Computed values

Task: estimate the HSE06 hybrid DFT result for the (310) BiAuNa2 surface (#63) (Na termination above Bi, Na and 2 Au, from the bulk band edges).
Answer: electron affinity 2.15 eV

Q: What does r2SCAN meta-GGA give for the (010) ReCeB4 surface (#55) (2 B termination above Ce)?
A: The surface energy is 2.48 J/m2.